Calculated properties

## RbAgPuBr6 [P-31c]
r²SCAN+U results
electron occupation of the 4p subshell per rubidium atom: 6.0
occupied Rb 4p band centre relative to the VBM: -9.94 eV
electron occupation of the 4d subshell per silver atom: 9.9
occupied Ag 4d band centre relative to the VBM: -1.88 eV
electron occupation of the 6d subshell per plutonium atom: 2.2
electron occupation of the 5f subshell per plutonium atom: 4.9

## AgZn8Ga5 [I-4]
r2SCAN results
electron occupation of the 4p subshell per gallium atom: 2.9
occupied Ga 4p band centre relative to EF: -3.40 eV

## Nb2NiB3 [Fmmm]
r2SCAN results
electron occupation of the 4d subshell per niobium atom: 4.1
occupied Nb 4d band centre relative to EF: -3.17 eV
electron occupation of the 3d subshell per nickel atom: 8.7
occupied Ni 3d band centre relative to EF: -2.90 eV
electron occupation of the 2p subshell per boron atom: 2.6
occupied B 2p band centre relative to EF: -4.37 eV

## C14H9NOS [P21]
r²SCAN+rVV10 results
electron occupation of the 2p subshell per nitrogen atom: 3.5
occupied N 2p band centre relative to the VBM: -3.22 eV
electron occupation of the 3p subshell per sulfur atom: 3.9
occupied S 3p band centre relative to the VBM: -2.38 eV

## BiGaO3 [Pmc21]
r2SCAN results
electron occupation of the 4p subshell per gallium atom: 0.8
occupied Ga 4p band centre relative to the VBM: -3.91 eV
electron occupation of the 2p subshell per oxygen atom: 5.0
occupied O 2p band centre relative to the VBM: -2.50 eV

## RbGeVSe3 [P21/m]
r²SCAN+rVV10 results
electron occupation of the 4p subshell per rubidium atom: 6.0
occupied Rb 4p band centre relative to the VBM: -12.05 eV
electron occupation of the 4s subshell per germanium atom: 1.6
occupied Ge 4s band centre relative to the VBM: -7.99 eV
electron occupation of the 4p subshell per germanium atom: 2.3
electron occupation of the 3d subshell per vanadium atom: 3.7

## Sr2RuIrSi2 [P-4m2]
r2SCAN results
electron occupation of the 4d subshell per ruthenium atom: 7.7
occupied Ru 4d band centre relative to EF: -2.57 eV
electron occupation of the 5d subshell per iridium atom: 8.2
occupied Ir 5d band centre relative to EF: -3.42 eV
electron occupation of the 3p subshell per silicon atom: 3.1
occupied Si 3p band centre relative to EF: -3.32 eV

## InGa2Al [Pmmm]
r2SCAN results
electron occupation of the 5s subshell per indium atom: 1.1
occupied In 5s band centre relative to EF: -5.06 eV
electron occupation of the 5p subshell per indium atom: 1.8
occupied In 5p band centre relative to EF: -3.58 eV
electron occupation of the 4s subshell per gallium atom: 1.2
occupied Ga 4s band centre relative to EF: -5.42 eV

## TlYFeCl6 [C2]
r²SCAN+U+rVV10 results
electron occupation of the 6s subshell per thallium atom: 2.0
occupied Tl 6s band centre relative to the VBM: -3.13 eV
electron occupation of the 6p subshell per thallium atom: 0.7
electron occupation of the 4d subshell per yttrium atom: 1.6
electron occupation of the 3d subshell per iron atom: 6.2
occupied Fe 3d band centre relative to the VBM: -3.50 eV

## Mo2Be3B2 [C2/m]
r2SCAN results
electron occupation of the 4d subshell per molybdenum atom: 5.2
occupied Mo 4d band centre relative to EF: -3.28 eV
electron occupation of the 2p subshell per boron atom: 2.4
occupied B 2p band centre relative to EF: -4.80 eV

## Hf6IrSn [R-3]
r2SCAN results
electron occupation of the 5p subshell per tin atom: 3.0
occupied Sn 5p band centre relative to EF: -3.29 eV

## VNiGa2 [P4/mmm]
r2SCAN results
electron occupation of the 3d subshell per vanadium atom: 4.0
occupied V 3d band centre relative to EF: -1.87 eV
electron occupation of the 3d subshell per nickel atom: 8.9
occupied Ni 3d band centre relative to EF: -2.15 eV
electron occupation of the 4s subshell per gallium atom: 1.0
occupied Ga 4s band centre relative to EF: -7.66 eV

## Sc4CoPt2 [R-3m]
r2SCAN results
electron occupation of the 3d subshell per scandium atom: 1.8
occupied Sc 3d band centre relative to EF: -2.20 eV
electron occupation of the 3d subshell per cobalt atom: 7.9
occupied Co 3d band centre relative to EF: -1.80 eV
electron occupation of the 5d subshell per platinum atom: 8.9
occupied Pt 5d band centre relative to EF: -4.07 eV

## Ag2ZnGeSe4 [I-4]
r2SCAN results
electron occupation of the 4d subshell per silver atom: 9.9
occupied Ag 4d band centre relative to the VBM: -3.26 eV
electron occupation of the 3d subshell per zinc atom: 10
occupied Zn 3d band centre relative to the VBM: -6.86 eV
electron occupation of the 4s subshell per germanium atom: 1.3
occupied Ge 4s band centre relative to the VBM: -9.93 eV

## Mn2FeGe [P4/mmm]
r2SCAN results
electron occupation of the 4p subshell per germanium atom: 3.4
occupied Ge 4p band centre relative to EF: -4.19 eV

## CoRuSb6 [C2/m]
r2SCAN results
electron occupation of the 3d subshell per cobalt atom: 8.1
occupied Co 3d band centre relative to EF: -1.33 eV
electron occupation of the 4d subshell per ruthenium atom: 7.7
occupied Ru 4d band centre relative to EF: -1.80 eV
electron occupation of the 5s subshell per antimony atom: 1.7
occupied Sb 5s band centre relative to EF: -8.96 eV